formula  space group  theory  formation energy [eV/atom]
monoclinic Li₃Mg(CO₃)(PO₄)  No. 4  DFT (r2SCAN)  -2.4
tetragonal Sr₂Sc₂Si₂O  No. 139  DFT (r2SCAN)  -1.5
tetragonal SrIn₄Sn₄  No. 137  DFT (r2SCAN)  -0.1
monoclinic C₁₇H₁₅N₃O₃  No. 9  r²SCAN+rVV10  -0.1
tetragonal WRh₈  No. 139  DFT (r2SCAN)  -0.1
BaRh2Zn2  Fddd  DFT (r2SCAN)  -0.3
tetragonal LaYS₂  No. 123  DFT (r2SCAN)  -2.3
orthorhombic La₃AuGe₂  No. 62  DFT (r2SCAN)  -0.9
Ba8MgZn2  C2/m  DFT (r2SCAN)  0.0
Bi5O7I  Ibca  r²SCAN+rVV10  -1.3
triclinic GaTeSe₂  No. 1  r²SCAN+rVV10  -0.3
hexagonal CaWB₄  No. 191  DFT (r2SCAN)  -0.3
Rb5ICl4  C2/m  r²SCAN+rVV10  -2.1
orthorhombic Sc₂ZrNiIr₂Al₃  No. 38  DFT (r2SCAN)  -0.9
BaTiF6  Fm-3m  DFT (r2SCAN)  -3.9
cubic CaIn₅S₈  No. 216  r²SCAN+rVV10  -0.9
tetragonal SrZn₄Sn₃  No. 123  DFT (r2SCAN)  -0.2
hexagonal LaNi₂Ga₃  No. 191  DFT (r2SCAN)  -0.6
tetragonal Ba₂IrPd₃Sn₄  No. 115  DFT (r2SCAN)  -0.7
rhombohedral Sc₄Pd₂PtAg  No. 166  DFT (r2SCAN)  -0.9
trigonal AcPuZrO₆  No. 163  DFT (r2SCAN)  -3.5
monoclinic Bi₄In₉Ga₃S₂₄  No. 6  r²SCAN+rVV10  -0.7
Na4VS4  I-42m  r²SCAN+rVV10  -1.2
CaNiRhO4  C2/c  r²SCAN+U  -1.7